| Compound | Space group | Case | Functional | Peak drift velocity v$_p$ of electrons [10⁷ cm/s] | Field strength at which the electron drift velocity rises to 90% of its maximum [kV/cm] | Electron peak-velocity field [kV/cm] | Electron drift velocity reduction from E$_{peak}$ to 2E_peak [%] | Electron drift velocity at 20 kV/cm [10⁷ cm/s] | Average energy per electron in an electric field of 20 kV/cm [eV] |
|---|---|---|---|---|---|---|---|---|---|
| SiS2 | P42/nmc | bands: hse06, direction: fastest, kelvin: 300, field: 20, length: 50 | ensemble Monte Carlo (on r2SCAN's valleys corrected by HSE06) | 1.84 | 140 | 200 | 20 | 0.50 | 0.044 |